Formula	Symmetry	System	Method	Calculated smallest direct gap [eV]
GaBNP	Pmc21	-2.4% uniaxial strain along [100]	PBEsol+D3	0.506
ordered Sc0.5Ga0.25Al0.25N	P2/m	+1% [100] uniaxial strain	B3PW91	2.651
K2CaCdSb2	P-4m2	+1.2% [100] uniaxial strain	DD-r²SCANH	1.626
ordered Cd0.6Hg0.4Se	R3m	in the unit cell of Cd3Hg2S5	DFT (r2SCAN)	0.311